CaAuInO4 (space group C2/c) by DFT-r2SCAN => net magnetic moment μ 0.00 Bohr magnetons per atom